Calculated properties

rev-vdW-DF2 run on RhCl(PF3)2* fragmentation step giving RhCl(PF3)* + PF3* on an Rh(111) slab (remark: it probably has a faster way to split) finished: Rh-P distance in the transition state (breaking bond) = 3.09 Å, magnitude of the transition state's imaginary frequency (rigid slab) = 31 cm-1, net Bader charge on the adsorbate in the transition state = -0.25 e, zero-point correction to the forward barrier = -0.01 eV